Computed values

Within r²SCAN, Zr2Fe12As7 (Pm) is found to have a ⟨V_Bader⟩(Zr) of 14.2 Å3, a ⟨V_Bader⟩(Fe) of 11.7 Å3 and a ⟨V_Bader⟩(As) of 18.6 Å3.
MgPd5Sc2 (Pbam) was studied in r²SCAN, where its Sc 3d PDOS at E_F (states/eV/Sc atom) equals 0.21 and its Pd 4d PDOS at E_F (states/eV/Pd atom) equals 0.069.